How well do first-principles methods describe LiPrGe (P-62m)?

### Lattice constant a
| source | value | notes |
|---|---|---|
| PBEsol | 7.105 Å | calculated |
| lab | 7.316 Å | modified Fe2P type |

### Lattice constant c
| source | value | notes |
|---|---|---|
| PBEsol | 4.37 Å | calculated |
| lab | 4.373 Å | modified Fe2P type |